Q: What does r2SCAN ΔSCF on r2SCAN+rVV10 geometries give for a Cl atom (in Cl4W; bonded to W, and to Al of the surface; one of 2 alike) of the adsorbed product of the step WCl5 → WCl4* + Cl* on uncovered (111) face of aluminum (coverage 0.91 per nm²) (remark: not checked against measurements; the product may have lower forms)?
A: The ΔBE(Cl 2p3/2) vs. Cl bonded to H in HCl(g) (adsorbate-free surface work function Φ added) is -4.28 eV, the Cl 2p3/2 BE shift, initial-state part (adsorbate-free surface WF added, reference: Cl bonded to H in gas-phase HCl) is -0.30 eV and the Cl 2p3/2 BE shift due to final-state effects, referenced to Cl bound to H in HCl vapor (WF of the adsorbate-free surface added to the BE) is -3.98 eV.

Q: What does r2SCAN ΔSCF on r2SCAN+rVV10 geometries give for a Cl atom (in Cl2Ti; bonded to Ti; one of 2 alike) of the adsorbed product of the step TiCl3* → TiCl2* + Cl* (earlier: TiCl4 dissociates at its bond to Cl) on bare Pt(111) (coverage 0.94 per nm²) (remark: not checked against measurements; the program warned about the relaxation's electronic state; the product may have lower forms)?
A: The ΔBE(Cl 2p3/2) vs. Cl bonded to Ti in TiCl4(g) (adsorbate-free surface work function Φ added) is -2.34 eV, the Cl 2p3/2 BE shift, initial-state part (adsorbate-free surface WF added, reference: Cl bonded to Ti in gas-phase TiCl4) is -0.18 eV and the Cl 2p3/2 BE shift due to final-state effects, referenced to Cl bound to Ti in TiCl4 vapor (WF of the adsorbate-free surface added to the BE) is -2.16 eV.

Q: What does r2SCAN ΔSCF on r2SCAN+rVV10 geometries give for a Cl atom (bonded to Si) of intact adsorbed Si2Cl6 on bare cubic TaN(100), distorted (coverage 0.65 per nm²) (remark: not checked against measurements; the thin slab distorts; the surface is metastable, as it has a lower form; partly dissociated, with a bond stretched by over 18%; the slab is probably too thin, so it may be 0.4 eV off; a charge-transfer final state, so the main line may lie higher)?
A: The ΔBE(Cl 2p3/2) vs. Cl bonded to Si in Si2Cl6(g) (adsorbate-free surface work function Φ added) is -3.34 eV and the Cl 2p3/2 BE shift due to final-state effects, referenced to Cl bound to Si in Si2Cl6 vapor (WF of the adsorbate-free surface added to the BE) is -2.03 eV.

Task: estimate the r2SCAN ΔSCF on r2SCAN+rVV10 geometries result for a Cl atom (bonded to Cu of the surface) of reacted SiCl4 (split into Cl3Si (on Cu and O) and Cl (on Cu)) on bare (111) face of Cu2O (coverage 0.81 per nm²) (remark: not checked against measurements; another termination may be more stable; the surface is metastable, as it has a lower form; includes a rearrangement of the slab; other products may be lower).
Answer: Cl 2p3/2 core-electron binding energy shift (ΔCEBE) relative to Cl bound to Si in an isolated SiCl4 molecule -3.63 eV, Cl 2p3/2 binding-energy shift excluding final-state relaxation, relative to Cl bound to Si in gaseous SiCl4 -1.27 eV and final-state contribution to the Cl 2p3/2 core-level shift relative to Cl bonded to Si in gas-phase SiCl4 -2.36 eV

Task: estimate the HSE06 ΔSCF on r2SCAN+rVV10 geometries result for a Cl atom (in AlCl2; bonded to Al; one of 2 alike) of the adsorbed product of the step AlCl3 → AlCl2* + Cl* on bare (100)-oriented germanium surface with asymmetric dimers in a primitive (2×2) pattern (coverage 0.78 per nm²) (remark: not checked against measurements; the product may have lower forms).
Answer: Cl 2p3/2 core-electron binding energy shift (ΔCEBE) relative to Cl bound to Al in an isolated AlCl3 molecule -3.35 eV

Task: estimate the r2SCAN ΔSCF on r2SCAN+rVV10 geometries result for a Cl atom (in Cl3Zr; bonded to Zr; one of 2 alike) of the adsorbed product of the step O-H* + ZrCl4 → O-ZrCl3* + HCl on amorphous HfO2 surface with OH at an areal density of 6.7 nm⁻² (coverage 0.84 per nm²) (remark: not checked against measurements; one small patch, and a learned potential made the glass; the product may have lower forms).
Answer: Cl 2p3/2 core-electron binding energy shift (ΔCEBE) relative to Cl bound to Zr in an isolated ZrCl4 molecule -2.96 eV, Cl 2p3/2 binding-energy shift excluding final-state relaxation, relative to Cl bound to Zr in gaseous ZrCl4 -2.13 eV and final-state contribution to the Cl 2p3/2 core-level shift relative to Cl bonded to Zr in gas-phase ZrCl4 -0.83 eV

Q: What does HSE06 ΔSCF on r2SCAN+rVV10 geometries give for a Cl atom (in Cl3Ti; bonded to Ti; one of 2 alike) of the adsorbed product of the step O-H* + TiCl4 → O-TiCl3* + HCl on hydroxylated β-Ga2O3(010) surface with 5.8 terminal and 5.8 bridging OH groups per nm² (coverage 0.73 per nm²) (remark: not checked against measurements; the product may have lower forms)?
A: The Cl 2p3/2 core-electron binding energy shift (ΔCEBE) relative to Cl bound to Ti in an isolated TiCl4 molecule is -2.41 eV.

Task: estimate the PBEsol ΔSCF on r2SCAN+rVV10 geometries result for a Cl atom (bonded to As of the surface) of reacted Cl2 (split into Cl (on In) and Cl (on As)) on bare In0.5Ga0.5As(110) (coverage 0.69 per nm²) (remark: not checked against measurements; the alloy is an ordered stand-in; other products may be lower).
Answer: BE(Cl 2p3/2) − BE(Cl 2p3/2, Cl bonded to Cl in Cl2 gas) -4.43 eV

Q: What does PBEsol ΔSCF on r2SCAN+rVV10 geometries give for a Cl atom (bonded to Al; accepting an H bond from O; Cl-Al 2.15 Å; one of 2 alike) of intact adsorbed Al2Cl6 on hydroxylated α-Al2O3(0001) slab carrying 15.3 bridging OH groups per square nanometer of surface (coverage 0.73 per nm²) (remark: not checked against measurements; partly dissociated, with a bond stretched by over 18%)?
A: The Cl 2p3/2 core-electron binding energy shift (ΔCEBE) relative to Cl bound to Al in an isolated Al2Cl6 molecule is -3.36 eV.

Q: What does PBEsol ΔSCF on r2SCAN+rVV10 geometries give for a Cl atom (in AlCl; bonded to Al; accepting an H bond from O) of the adsorbed product of the step O-H* + O-AlMeCl* → (O)2AlCl* + CH4 (earlier: AlMe2Cl monomer binds at O-H and loses Me as CH4) on amorphous InGaZnO4 with 6.9 OH per nm² (coverage 0.86 per nm²) (remark: not checked against measurements; one small patch, and a learned potential made the glass; the surface is metastable, as it has a lower form; the product may have lower forms)?
A: The Cl 2p3/2 BE shift from gas-phase Al(CH3)2Cl Cl bonded to Al is -1.93 eV.

Q: What does RPBE ΔSCF on r2SCAN+rVV10 geometries give for a Cl atom (bonded to 3 Au of the surface) of the adsorbed product of the step MoO2Cl2 → MoO2Cl* + Cl* on uncovered (111) face of gold (coverage 0.86 per nm²) (remark: not checked against measurements; the real surface's full reconstruction is left out; the product may have lower forms)?
A: The ΔBE(Cl 2p3/2) vs. Cl bonded to Mo in MoO2Cl2(g) (adsorbate-free surface work function Φ added) is -3.89 eV.

Q: What does r2SCAN ΔSCF on r2SCAN+rVV10 geometries give for a Cl atom (bonded to Al, and to 2 Co of the surface) of intact adsorbed AlMe2Cl on bare Co(0001) (coverage 1.19 per nm²) (remark: not checked against measurements; partly dissociated, with a bond stretched by over 18%; at best metastable, as a reacted form is lower)?
A: The core-level Cl 2p3/2 binding-energy shift (relative to Cl bonded to Al in gaseous AlMe2Cl, after adding the adsorbate-free surface's work function) is -1.50 eV, the initial-state part of the Cl 2p3/2 shift (relative to Cl bonded to Al in gaseous AlMe2Cl, after adding the adsorbate-free surface's work function) is 1.66 eV and the final-state (screening) part of the Cl 2p3/2 shift (relative to Cl bonded to Al in gaseous AlMe2Cl, after adding the adsorbate-free surface's work function) is -3.16 eV.